1. gas-phase protolysis Ru(Me-amd)2(CO)2 + HCl → Ru(Me-amd)Cl(CO)2 + HMe-amd, HMe-amd: N,N'-dimethylacetamidine, Me-amd: N,N'-dimethylacetamidinate: r2SCAN-D4//ωB97X-D3(BJ) (remark: the same calculation in ωB97M-V missed its lab check on activation energies; DFT didn't confirm the whole path) transition-state enthalpy at 298 K (relative to the separated reactants, singlet path, step 2 of 2) -24.0 kJ/mol
2. protonolysis reaction RhF6(g) + HCl(g) → RhClF5(g) + HF(g): PW6B95-D3(BJ)//ωB97X-D3(BJ) (remark: the same calculation in ωB97M-V missed its lab check on activation energies; DFT didn't confirm the whole path) transition-state enthalpy at 298 K (relative to the separated reactants, quartet path, step 2 of 2) -20.4 kJ/mol
3. gas-phase addition reaction of MoOCl3 with BCl3 giving Mo(BCl2O)Cl4: CCSD(T)//ωB97X-D3(BJ) (remark: not checked against measurements; its basis overbinds saddles with such heavy atoms, so the barrier is probably too low) transition-state enthalpy at 298 K (relative to the separated reactants, doublet path, step 2 of 2) -4.9 kJ/mol
4. oxidative addition reaction RhCl3 + GeH4 → RhH(GeH3)Cl3 in the gas phase: ωB97M-V//ωB97X-D3(BJ) (remark: this method missed its lab check on activation energies; a ground state's spin is unsure; part of the path wasn't followed, so the barrier may be higher) transition-state enthalpy at 298 K (relative to the separated reactants, singlet path) -35.7 kJ/mol
5. gas-phase silylation Rh(hfac)(CO)2 + SiH2Cl2 → Rh(SiHCl2)(CO)2 + Hhfac, Hhfac: hexafluoroacetylacetone (enol), hfac: hexafluoroacetylacetonate: PW6B95-D3(BJ)//ωB97X-D3(BJ) (remark: not checked against measurements) transition-state enthalpy at 298 K (relative to the separated reactants, singlet path, step 1 of 2) 51.2 kJ/mol
6. gas-phase ligand-exchange reaction WH(O)2Cl + AlH3 → WH2(O)2 + AlH2Cl: r2SCAN-D4//ωB97X-D3(BJ) (remark: not checked against measurements) transition-state enthalpy at 298 K (relative to the separated reactants, singlet path, step 2 of 2) -121.4 kJ/mol
7. gas-phase ligand-exchange reaction WO2Cl2 + Ga(CH3)3 → WO2(CH3)Cl + Ga(CH3)2Cl: PW6B95-D3(BJ)//ωB97X-D3(BJ) (remark: not checked against measurements; DFT didn't confirm the whole path; part of the path wasn't followed, so the barrier may be higher) transition-state enthalpy at 298 K (relative to the separated reactants, singlet path) -12.6 kJ/mol
8. gas-phase ligand-exchange reaction Cu(acac)2 + SiH2I2 → Cu(acac)I + SiH2IOC(CH3)(CHC(CH3)(O)), acac: acetylacetonate: r2SCAN-D4//ωB97X-D3(BJ) (remark: not checked against measurements; part of the path wasn't followed, so the barrier may be higher) transition-state enthalpy at 298 K (relative to the separated reactants, doublet path) 34.6 kJ/mol
9. gas-phase ligand-exchange reaction MoO2Cl2 + BBr3 → MoO2BrCl + BBr2Cl: ωB97M-V//ωB97X-D3(BJ) (remark: not checked against measurements) transition-state enthalpy at 298 K (relative to the separated reactants, singlet path, step 2 of 2) 19.0 kJ/mol
10. the gas-phase silylation Mo(CH2CHCH2)Cp(CO)2 + SiHCl3 → Mo(SiCl3)Cp(CO)2 + CH3CHCH2: PW6B95-D3(BJ)//ωB97X-D3(BJ) (remark: not checked against measurements; DFT didn't confirm the whole path; part of the path wasn't followed, so the barrier may be higher) transition-state enthalpy at 298 K (relative to the separated reactants, singlet path) 77.0 kJ/mol
11. gas-phase ligand-exchange reaction Ti(CH3)Cl3 + Al(C2H5)3 → Ti(C2H5)Cl3 + Al(C2H5)2(CH3): r2SCAN-D4//ωB97X-D3(BJ) (remark: not checked against measurements) transition-state enthalpy at 298 K (relative to the separated reactants, singlet path, step 1 of 2) 10.1 kJ/mol
12. gas-phase ligand-exchange reaction Ti(CH3)Cl3 + AlH(CH3)2 → TiHCl3 + Al(CH3)3: CCSD(T)//ωB97X-D3(BJ) (remark: not checked against measurements; its basis overbinds saddles with such heavy atoms, so the barrier is probably too low) transition-state enthalpy at 298 K (relative to the separated reactants, singlet path, step 1 of 2) -8.4 kJ/mol